Calculations on Ru4Pt2CoNiAl8 (I4/mmm) with HSE06 (remark: doubtful: it includes the strain energy of another functional's geometry) yield a mixing enthalpy with respect to P4/mmm Ru2PtCoAl4 and P4/mmm Ru2PtNiAl4 of -43.54 meV atom⁻¹.